| Compound | Symmetry | Case | Functional | Remark | Defect formation enthalpy ΔHf [eV] |
|---|---|---|---|---|---|
| monoclinic ordered CdSe0.5Te0.5 | Cm | neutral cadmium interstitial (Cd_{i}), 32-atom supercell, elemental reference states | GGA-PBEsol | - | 1.6 |
| Sr2Ag4SnGe3 | P-4m2 | neutral Ge-on-Ag antisite (site 3 of 3), 30-atom cell, from the pure elements | rev-vdW-DF2 | doubtful: it includes the strain energy of another functional's geometry | 0.1 |
| La5Y3S8 | R-3m | neutral Y-on-La antisite (site 1 of 3), 32-atom cell, from the pure elements | PET-MAD-S 1.6 (machine-learned potential) | - | 0.2 |
| Li4Fe3CoO8 | C2/m | neutral O vacancy (site 2 of 3), 32-atom cell, from the pure elements | r2SCAN+rVV10 | doubtful: it includes the strain energy of another functional's geometry | 3.7 |
| orthorhombic SnSi11 | C222 | neutral lithium in an interstitial position (Li_{i}), in the silicon-rich limit, using a cell of 48 atoms | HSE | doubtful: it includes the strain energy of another functional's geometry | 0.4 |
| hexagonal BaSr2Ag6 | P6/mmm | neutral silver interstitial (Ag_{i}), 27-atom supercell, elemental reference states | PET-MAD-S 1.6 (machine-learned potential) | - | 0.7 |
| cubic Ti6PtIn | Pm-3 | neutral indium-on-titanium antisite defect (In_{Ti}), 32-atom supercell, elemental reference states | GGA-PBEsol | - | 0.6 |
| LiSnBr3 | - | neutral missing tin atom (v_{Sn}) in a sheet, 20-atom supercell, elemental reference states | r²SCAN | - | 1.9 |
| monoclinic LaScO3 | P21/m | neutral missing lanthanum atom (v_{La}), 30-atom supercell, elemental reference states | GGA-PBEsol | - | 13.8 |
| cubic MgFeIr2 | Fm-3m | neutral missing iron atom (v_{Fe}), 32-atom supercell, elemental reference states | MS-PBEl | doubtful: it includes the strain energy of another functional's geometry | 3.7 |
| Zr4IrGa | I422 | neutral Ga vacancy, 24-atom cell, from the pure elements | MS-PBEl | doubtful: it includes the strain energy of another functional's geometry | 2.8 |
| tetragonal ScVPd14 | P4/mmm | neutral missing palladium atom (Va_{Pd}) (site 3 of 5), 32-atom supercell, elemental reference states | PET-OMat-S (machine-learned potential) | - | 1.5 |
| orthorhombic ordered Zr0.75Ti0.25N | Cmmm | neutral hydrogen in an interstitial position (H_{i}), 32-atom supercell, elemental reference states | r²SCAN | - | 1.4 |
| tetragonal In12SnBi3 | P4/mmm | neutral indium-on-bismuth antisite defect (In_{Bi}) (site 2 of 2), 32-atom supercell, elemental reference states | PET-OMat-S (machine-learned potential) | - | -0.1 |
| monoclinic La6GeBi2Te3 | C2/m | neutral bismuth interstitial (Bi_{i}), 36-atom supercell, elemental reference states | r²SCAN | - | 1.8 |
| LaRu2GeN | Cmcm | neutral La vacancy, 30-atom cell, from the pure elements | PET-OMAD-S (machine-learned potential) | - | 3.8 |
| hexagonal MnMoP2 | P63/mmc | neutral manganese-on-phosphorus antisite defect (Mn_{P}), 32-atom supercell, elemental reference states | GGA-PBEsol | - | 2.5 |
| orthorhombic La4SbSe2S | Imma | neutral missing lanthanum atom (v_{La}) (next to 2 S, 1 Sb and 3 Se), 32-atom supercell, elemental reference states | WC | doubtful: it includes the strain energy of another functional's geometry | 2.9 |
| tetragonal NbPd14Ag | P4/mmm | neutral missing palladium atom (v_{Pd}) (site 3 of 5), 32-atom supercell, elemental reference states | GGA-PBEsol | - | 1.7 |
| tetragonal TiTaNb2N4 | P4mm | neutral missing nitrogen atom (v_{N}) (next to 1 Nb, 1 Ta and 4 Ti), 32-atom supercell, elemental reference states | r²SCAN | - | 2.7 |
| tetragonal Sr2PtZn3Ge4 | P-4m2 | neutral missing zinc atom (v_{Zn}) (5-fold site), 30-atom supercell, elemental reference states | r2SCAN+SOC | doubtful: it includes the strain energy of another functional's geometry | 0.7 |
| monoclinic Ti4RhBi2 | C2/c | neutral missing titanium atom (v_{Ti}), 28-atom supercell, elemental reference states | vdW-DF-cx | doubtful: it includes the strain energy of another functional's geometry | 1.9 |
| hexagonal Y3CoAlS7 | P63 | neutral missing yttrium atom (v_{Y}), 24-atom supercell, elemental reference states | GGA-PBEsol | - | 6.2 |
| tetragonal CuAlSe2 | P42/m | neutral aluminum-on-selenium antisite defect (Al_{Se}), 32-atom supercell, elemental reference states | GGA-PBEsol | - | 2.9 |